Within DFT-PBEsol, a neutral S vacancy (next to 3 Hf, 3 S and 1 Zr) in HfZr2S6 (space group P-3m1) (36-atom cell, from the pure elements) is found to have a ΔE_f of -0.52 eV.

Within DFT-r2SCAN, a neutral Cu vacancy (site 2 of 7) in Pd2Cu13 (space group P-1) (30-atom cell, Cu-rich) is found to have a ΔE_f of 1.12 eV.

A neutral selenium-site vacancy (V_Se) in hexagonal Zr₅Pb₃Se (space group No. 193) (36-atom cell, chemical potentials of the pure elements) was studied in r²SCAN+SOC (remark: doubtful: it includes the strain energy of another functional's geometry), where its ΔE_f equals 2.04 eV.

Neutral zinc on the silver site (Zn_Ag) (14-fold site) in monoclinic ScAg₈Zn₄ (space group No. 12) (26-atom cell, chemical potentials of the pure elements) was studied in SevenNet-0 (machine-learned potential), where its ΔE_f equals -0.07 eV.

A neutral Sb interstitial in GaAl3Sb4 (space group Amm2) (32-atom cell, from the pure elements) was studied in LAK (remark: doubtful: it includes the strain energy of another functional's geometry), where its ΔE_f equals 4.04 eV.

Within optPBE-vdW, a neutral copper-site vacancy (V_Cu) (next to 1 Au, 1 In and 6 Sn) in rhombohedral Au₂Cu₃InSn₆ (space group No. 148) (24-atom cell, chemical potentials of the pure elements) (remark: doubtful: it includes the strain energy of another functional's geometry) is found to have a ΔE_f of -0.16 eV.

Within vdW-DF-cx, a neutral carbon interstitial (Cᵢ) in hexagonal Ti₄AlSiC₂ (space group No. 187) (32-atom cell, chemical potentials of the pure elements) (remark: doubtful: it includes the strain energy of another functional's geometry) is found to have a ΔE_f of 1.07 eV.

Within r²SCAN+SOC, a neutral gallium-site vacancy (V_Ga) in tetragonal LaCu₃Ga₄ (space group No. 123) (32-atom cell, chemical potentials of the pure elements) (remark: doubtful: it includes the strain energy of another functional's geometry) is found to have a ΔE_f of 1.63 eV.

A neutral Ti vacancy in Ti2FeIr (space group P4/mmm) (32-atom cell, from the pure elements) was studied in PET-OMat-S (machine-learned potential), where its ΔE_f equals 2.26 eV.

A neutral Ba vacancy (12-fold site) in Ba5Bi3O (space group Fmmm) (36-atom cell, from the pure elements) was studied in vdW-DF2 (remark: doubtful: it includes the strain energy of another functional's geometry), where its ΔE_f equals 2.51 eV.

A neutral fluorine interstitial defect (Fᵢ) in rhombohedral Si₇CGe₆ (space group No. 146) (28-atom cell, chemical potentials of the pure elements) was studied in SevenNet-l3i5+D3(BJ) (machine-learned potential), where its ΔE_f equals -2.09 eV.

A neutral Ti-on-Mo antisite (site 2 of 2) in TiMo3Te8 (space group Cm) (24-atom cell, from the pure elements) was studied in DFT (LDA) (remark: doubtful: it includes the strain energy of another functional's geometry), where its ΔE_f equals -1.31 eV.

Within DFT-r2SCAN, neutral titanium on the aluminum site (Ti_Al) in tetragonal TiNbAl₂ (space group No. 123) (32-atom cell, chemical potentials of the pure elements) is found to have a ΔE_f of 0.87 eV.

A neutral He interstitial in Mg4Zn3 (space group P6/mmm) (42-atom cell, Zn-rich) was studied in DFT-HSE06 (remark: doubtful: it includes the strain energy of another functional's geometry), where its ΔE_f equals 1.87 eV.

Within rSCAN, a neutral iridium-site vacancy (V_Ir) (site 2 of 3) in rhombohedral K₃Ir₂O₆ (space group No. 148) (44-atom cell, chemical potentials of the pure elements) (remark: doubtful: it includes the strain energy of another functional's geometry) is found to have a ΔE_f of 2.33 eV.

Within DFT-PBEsol, a neutral Ta vacancy (site 1 of 3) in Ta4NbV3C8 (space group Pmm2) (32-atom cell, from the pure elements) is found to have a ΔE_f of 4.89 eV.